Simulation summary

PBE+D3(BJ) gives InSbSeTe2 in R3m, No. 160 an E_f of -0.3 eV per atom.